DFT results

| Compound | Space group | Case | Functional | Remark | Result |
|---|---|---|---|---|---|
| Au4In3SnSb4 | Cm | neutral Sn-on-Sb antisite (site 2 of 4), 36-atom cell, from the pure elements | PET-MAD-S 1.6 (machine-learned potential) | - | defect formation energy -0.32 eV |
| Ga4N3P | - | thin film exposing the (11-20) face, around 8 Å in thickness, indices relative to the ordered structure's axes, outermost P exchanged for As | HSE | - | calculated smallest direct gap 1.257 eV |
| AsSeCl | No. 186 | - | DFT-LDA | doubtful | static permittivity 33.3 |
| CoPtNiAl | No. 160 | - | GGA-PBEsol | - | net moment 0.43 μB per atom |